{"compound": "amorphous (Al2O3)0.51(P2O5)0.29(Li2O)0.2", "method": "DFT-r2SCAN", "remark": "a learned potential made the glass", "static dielectric constant": 6.319}
{"compound": "amorphous Hf0.5Y0.33Zr0.17O1.29N0.36", "method": "r2SCAN+rVV10", "remark": "a learned potential made the glass; this method failed its lab check; its conductivities tend to be low", "Allen-Feldman thermal conductivity (600 K) [W/(m K)]": 0.979}
{"compound": "amorphous B66Ba24Y10 oxynitride with 43% N", "method": "DFT-r2SCAN", "remark": "a learned potential made the glass", "static dielectric constant": 9.990}
{"compound": "amorphous HfO2–SiO2 (95 mol% HfO2, 5 mol% SiO2)", "method": "r2SCAN+rVV10", "remark": "a learned potential made the glass", "electronic dielectric constant": 4.26, "static dielectric constant": 19.3}
{"compound": "amorphous (Al2O3)0.288(TiO2)0.411(ZrO2)0.219(La2O3)0.082", "method": "r2SCAN with HSE06's shift", "remark": "a learned potential made the glass", "calculated Tauc gap [eV]": 4.315, "refractive index at 633 nm": 2.046}
{"compound": "amorphous Ge18Si30Te36Se16 (at.%)", "method": "r2SCAN+rVV10", "remark": "a learned potential made the glass; this method failed its lab check; its conductivities tend to be low", "Allen-Feldman thermal conductivity at 300 K [W/(m K)]": 0.144, "thermal diffusivity at 300 K [mm²/s]": 0.117}
{"compound": "amorphous Ge32As13Se55 (at.%)", "method": "r2SCAN+rVV10", "remark": "a learned potential made the glass", "density [g/cm³]": 4.47}
{"compound": "amorphous (ZrO2)0.795(La2O3)0.205", "method": "r2SCAN with HSE06's shift", "remark": "a learned potential made the glass", "calculated Tauc gap [eV]": 5.195, "refractive index at 633 nm": 2.137}